Computed values

optB88-vdW predicts that Hg-site Cr (Cr_Hg) in Cu2HgS4Si in Pmn21, orthorhombic (on 1 of 4 sublattice sites) has a cell spin magnetic moment of 4 μB and a largest local spin magnetic moment μ_spin of 3.817 μB.

r²SCAN+D3(BJ)-ATM predicts that the (100) surface of Sc4GeO8 in C2/m (10.1 Å film) has a conduction band minimum below the vacuum level of 4.23 eV.

SG4 predicts that stannite Cu2HgGeS4 in I-42m has a theoretical HOMO-LUMO energy gap ΔE_HL of 0.039 eV.

N12-SX gives a (100)-oriented ordered Mg0.2Hg0.8S0.2Te0.8 surface in I-4m2, tetragonal (t_film = 6.8 Å) a conduction band minimum below the vacuum level of 3.92 eV.

r2SCAN gives Fe-site Mo (Mo_Fe) in AuFeZn in P4/nmm, tetragonal (on 1 of 8 sublattice sites) a N(E) within ~0.4 eV of E_F of 0.514 states/eV per atom, a spin polarisation near the Fermi level of -28.13 % and a largest local spin magnetic moment μ_spin of 2.937 μB.

HSE06 predicts that La6MoO12 in R-3, rhombohedral has a theoretical maximum gap around the Fermi energy of 3.919 eV and a theoretical HOMO-LUMO energy gap ΔE_HL of 3.919 eV.

PET-OMat-S (machine-learned potential) predicts that Fe3Al5 in P4/mmm (remark: without LO-TO splitting) has a highest-frequency Γ mode without LO–TO splitting of 433 cm^-1.

SG4 gives Pd-site W (W_Pd) (site 2 of 2) in Ni3Ti-type Pd3Ti (on 1 of 36 sublattice sites) (remark: doubtful: it includes the strain energy of another functional's geometry) a ΔE_sub of 2.36 eV.

PBEsol predicts that a neutral Sn-on-Nb antisite (next to 6 Sn and 8 V) in Nb3V4Sn2 in P-3m1 (36-atom cell) has a N(E) within ~0.4 eV of E_F of 0.980 states/eV per atom.

HSE06 predicts that the (010) surface of Cu2O3 in Fdd2 (11.9 Å film) has a theoretical E_g of 1.42 eV.

PBEsol gives Ni-site Cu (Cu_Ni) (site 6 of 6) in Co5Ni6Pt3 in P3m1, trigonal (16.7% Cu substitution) an a-axis lattice constant of 2.579 angstrom, a lattice parameter c of 28.61 angstrom, a mean distance between the dopant and its 12 nearest neighbours of 2.629 angstrom and an atomic volume change ΔΩ/Ω_0 of 0.494 %.

PBEsol predicts that Co-site Mn (Mn_Co) in AgCo in R-3m, rhombohedral (on 1 of 16 sublattice sites) has a ΔE_sub of -0.36 eV.

r²SCAN+SOC gives AgAu7Hf8In8 in Fmm2, orthorhombic (close dopant pair) (remark: doubtful: it includes the strain energy of another functional's geometry) a pair interaction energy (negative = attractive) of -0.001 eV.

PBEsol gives a (100)-oriented AlAuCaMg surface in C2/m, monoclinic (t_film = 10.3 Å) a surface energy of 0.78 J m⁻².

r²SCAN+SOC predicts that Al-site Ga (Ga_Al) (next to 4 Al, 2 Nb, 4 Ni and 4 Ru) in Al2NbNiRu2 in Amm2, orthorhombic (12.5% Ga substitution) has a N(E) within ~0.4 eV of E_F of 0.531 states/eV per atom.

HSE06 predicts that a neutral N vacancy (V_N) in CNSiTi3 in P-3m1, trigonal (48-atom cell, chemical potentials of the pure elements) (remark: doubtful: it includes the strain energy of another functional's geometry) has a formation energy of 3.40 eV.

HSE06 gives a thin (11-20)-oriented layer of CY3 (~7 Å thick) a theoretical E_g of 0.00 eV.

PET-MAD-S 1.6 (machine-learned potential) predicts that Ag2Au5CuIn6Sn2 in Fmm2, orthorhombic has an E_f of -0.09 eV/atom.

r2SCAN gives BCoLaN in P4/nmm, tetragonal a volume of 12.8 Å³ per atom.

optB88-vdW predicts that GaGeRu4Zn2 in P4/mmm, tetragonal has a N(E) within ~0.4 eV of E_F of 0.999 states/eV per atom.

v2-sregTM predicts that the (010) surface of Sr6S5Se in C2/m (12.7 Å film) has a theoretical E_g of 2.28 eV.

r2SCAN gives a (010)-oriented AsGa3InN3 surface in Cm, monoclinic (t_film = 7.0 Å) an average nearest-neighbor distance of 1.985 angstrom, a slab thickness d between the centres of the outermost atoms of 6.956 angstrom and a closest atom–atom distance of 1.854 angstrom.

r2SCAN predicts that Ga-site Cd (Cd_Ga) (site 2 of 2) in ordered In0.6Ga0.4As0.2Sb0.8 in C2, monoclinic (on 1 of 6 sublattice sites) has an a-axis lattice constant of 6.296 angstrom, a unit-cell edge length b of 31.74 angstrom, a lattice parameter c of 4.465 angstrom, a mean distance between the dopant and its 4 nearest neighbours of 2.788 angstrom and an atomic volume change ΔΩ/Ω_0 of 0.843 %.

vdW-DF2 predicts that Cu-site Ga (Ga_Cu) (site 1 of 2) in luzonite AsCu3S4 (on 1 of 12 sublattice sites) has a N(E) within ~0.4 eV of E_F of 0.296 states/eV per atom.

LDA gives a (100)-oriented ordered GaP0.4As0.4Sb0.2 surface in C2, monoclinic (t_film = 4.5 Å) (remark: doubtful: it includes the strain energy of another functional's geometry) a surface energy of 1.25 J m⁻².

HSE06+D3(BJ) predicts that S-site Br (Br_S) (site 1 of 3) in orpiment (arsenic trisulfide) (2.78% Br substitution) has a theoretical maximum gap around the Fermi energy of 1.775 eV and a theoretical HOMO-LUMO energy gap ΔE_HL of 0.000 eV. As measured, undoped As2S3 (monoclinic, P21/c) has a band gap of 2.5 eV.

PBEsol gives a neutral Ag vacancy in AgSn2GeAs4 in I-42m (32-atom cell, from the pure elements) a formation energy of -0.15 eV.

PBEsol gives a (100)-oriented AcBLi2S4 surface in I-42m, tetragonal (t_film = 6.3 Å) an E_vac − E_VBM of 5.99 eV.

r²SCAN+D3(BJ) predicts that O substituting for N (next to 3 Nb and 3 V) in Nb3V2N5 in P-6m2 (1 in 20) has a N(E) within ~0.4 eV of E_F of 0.134 states/eV per atom.

r2SCAN predicts that a neutral Co vacancy (site 3 of 3) in Hf3FeCo2 in P-3m1 (36-atom cell) has a N(E) within ~0.4 eV of E_F of 0.475 states/eV per atom, a spin polarisation near the Fermi level of 41.11 %, a cell spin magnetic moment of 10.71 μB and a largest local spin magnetic moment μ_spin of 1.296 μB.

PBEsol gives a (010)-oriented Ag2FeLa5 surface in Pbam, orthorhombic (t_film = 6.1 Å) a surface energy of 0.81 J m⁻².

r2SCAN gives a (100)-oriented B2CS3Zr6 surface in C2/m, monoclinic (t_film = 22.5 Å) a surface energy of 1.29 J m⁻².